An oxygen interstitial defect next to a substitutional indium impurity in Si (charge +1, Cs symmetry, local vibrational mode: the highest of 2, an asymmetric Si-O-Si stretch) was studied in HSE06 at r2SCAN's lattice (remark: the structure may be metastable in r2SCAN), where its harmonic mode frequency ω (64-site supercell, Brillouin zone sampled at one point) equals 964 1/cm.
Within PBEsol at r2SCAN's lattice, a nitrogen interstitial defect next to substitutional tin on the hafnium site in monoclinic HfO₂ (charge +3, C1 symmetry, local vibrational mode: the 2nd highest of 2) (remark: its lab check passed, but had no case like this; the structure may be metastable in r2SCAN; may lie within the host's longitudinal optical band) is found to have a harmonic mode frequency ω (96-site supercell, Brillouin zone sampled at one point) of 862 1/cm.